YNbRh2Bi2 (space group Pmn21), at 300 K by r2SCAN -> phonon thermal conductivity 5.9 W m⁻¹ K⁻¹, lattice thermal conductivity κ<sub>pure</sub> of isotopically pure material 5.9 W m⁻¹ K⁻¹, lattice thermal conductivity of a polycrystal with 100 nm grains 3.4 W m⁻¹ K⁻¹, thermal diffusivity of the lattice 3.3 mm²/s, isochoric heat capacity per unit volume 1.78 MJ/(m³ K), C<sub>v</sub>-weighted anharmonic phonon linewidth as % of frequency 0.70